Simulation summary

* 4H-silicon carbide, C–P complex (C_i–P_C), 4H polytype, -1 charge state, C1 symmetry: HSE06 at r²SCAN's lattice C-C bond distance at the defect site 1.462 angstrom